{"compound": "KLa2Pt3As3", "space_group": "P-6m2", "method": "DFT (r2SCAN)", "density [g/cm³]": 8.69}
{"compound": "cubic MnIrBeSi", "space_group": "F-43m, cubic", "method": "DFT (r2SCAN)", "density [g/cm³]": 9.54, "cohesive energy [eV/atom]": 4.97, "states at Fermi level [per eV per atom]": 0.176}
{"compound": "hexagonal NiSe", "method": "DFT-PBE", "density [g/cm³]": 7.38, "energy above competing phases [meV/atom]": 56, "cohesive energy [eV/atom]": 3.92, "states at Fermi level [per eV per atom]": 0.67, "observed": "density = 7.2 g/cm³ (hexagonal, 298 K); NiSe (phase not stated): cohesive energy = 728 kJ/mol (heats of formation)"}
{"compound": "cubic Co4Be3B", "space_group": "Im-3m, cubic", "method": "DFT-PBE", "density [g/cm³]": 6.83, "energy above competing phases [meV/atom]": 11, "cohesive energy [eV/atom]": 5.00, "states at Fermi level [per eV per atom]": 0.92}
{"compound": "orthorhombic K2BeP2", "space_group": "Pnma, orthorhombic", "method": "r2SCAN+rVV10", "density [g/cm³]": 2.19, "energy above competing phases [meV/atom]": 27, "cohesive energy [eV/atom]": 3.12}
{"compound": "triclinic Tl3MnFeS4", "space_group": "P1, triclinic", "method": "DFT (r2SCAN)", "density [g/cm³]": 5.85, "energy above competing phases [meV/atom]": 22, "cohesive energy [eV/atom]": 3.51}
{"compound": "monoclinic N2S5O4Cl4", "space_group": "C2, monoclinic", "method": "r2SCAN+D4", "density [g/cm³]": 2.07}
{"compound": "orthorhombic Ba2CdS3", "space_group": "Cmc21, orthorhombic", "method": "r2SCAN+rVV10", "density [g/cm³]": 4.75, "cohesive energy [eV/atom]": 4.37}
{"compound": "tetragonal Fe3Ni", "space_group": "P42/mmc, tetragonal", "method": "DFT (r2SCAN)", "density [g/cm³]": 8.10, "energy above competing phases [meV/atom]": 26, "cohesive energy [eV/atom]": 4.70, "states at Fermi level [per eV per atom]": 0.70}
{"compound": "orthorhombic PbBiO2Br", "space_group": "Cmcm, orthorhombic", "method": "DFT-PBE", "density [g/cm³]": 8.08, "energy above competing phases [meV/atom]": -52, "cohesive energy [eV/atom]": 3.82}
{"compound": "triclinic LaBiCu2S4", "space_group": "P-1, triclinic", "method": "DFT-PBE", "density [g/cm³]": 6.06, "energy above competing phases [meV/atom]": 40, "cohesive energy [eV/atom]": 4.10}
{"compound": "monoclinic Na4AuTeO6", "space_group": "C2/m, monoclinic", "method": "DFT (r2SCAN)", "density [g/cm³]": 5.62, "energy above competing phases [meV/atom]": 30, "cohesive energy [eV/atom]": 3.67}
{"compound": "WReB", "space_group": "P-62m", "system": "no spin", "method": "DFT-PBE", "density [g/cm³]": 17.33, "cohesive energy [eV/atom]": 7.66, "states at Fermi level [per eV per atom]": 0.39}
{"compound": "rocksalt CaS", "space_group": "Fm-3m, cubic", "method": "DFT-PBE", "density [g/cm³]": 2.57, "energy above competing phases [meV/atom]": -1149, "cohesive energy [eV/atom]": 4.65, "observed": "density = 2.59 g/cm³ (oldhamite, calculated from X-ray cell), cohesive energy = 219.1 kcal/mol (rock salt)"}
{"compound": "tetragonal Na4AsI", "space_group": "I41/amd, tetragonal", "method": "r2SCAN+rVV10", "density [g/cm³]": 2.69, "cohesive energy [eV/atom]": 2.33}
{"compound": "tetragonal CsPO2F2", "space_group": "I41md, tetragonal", "method": "r2SCAN+rVV10", "density [g/cm³]": 3.53, "energy above competing phases [meV/atom]": 26, "cohesive energy [eV/atom]": 4.70}
{"compound": "tetragonal Cu5ScS4", "space_group": "P-42m, tetragonal", "method": "DFT (r2SCAN)", "density [g/cm³]": 4.87, "energy above competing phases [meV/atom]": 122, "cohesive energy [eV/atom]": 4.14}
{"compound": "Li2Fe3RuO8", "space_group": "P63mc", "method": "r2SCAN+U", "density [g/cm³]": 4.76, "energy above competing phases [meV/atom]": 25}
{"compound": "tetragonal SbSI", "space_group": "I-4, tetragonal", "method": "DFT (r2SCAN)", "density [g/cm³]": 4.31, "energy above competing phases [meV/atom]": 37, "cohesive energy [eV/atom]": 2.58, "observed": "SbSI (phase not stated): density = 5250 kg/m³ (273 K)"}
{"compound": "rhombohedral ZrGeF6", "space_group": "R3, rhombohedral", "method": "DFT (r2SCAN)", "density [g/cm³]": 3.42, "energy above competing phases [meV/atom]": 103, "cohesive energy [eV/atom]": 5.10}
{"compound": "tetragonal BaTe3", "space_group": "P-421m, tetragonal", "method": "DFT (r2SCAN)", "density [g/cm³]": 5.97, "energy above competing phases [meV/atom]": 6, "cohesive energy [eV/atom]": 3.27}
{"compound": "Ho3Ta2B10", "space_group": "P6/mmm", "method": "DFT-PBE", "density [g/cm³]": 10.10, "energy above competing phases [meV/atom]": -66, "states at Fermi level [per eV per atom]": 0.15}
{"compound": "hexagonal Ti3Rh2In3", "space_group": "P-62m, hexagonal", "method": "DFT (r2SCAN)", "density [g/cm³]": 8.19, "energy above competing phases [meV/atom]": -22, "cohesive energy [eV/atom]": 4.57, "states at Fermi level [per eV per atom]": 0.41}
{"compound": "trigonal Ni7O8", "space_group": "P-3m1, trigonal", "method": "r2SCAN+U", "density [g/cm³]": 6.31, "energy above competing phases [meV/atom]": 53, "states at Fermi level [per eV per atom]": 0.25}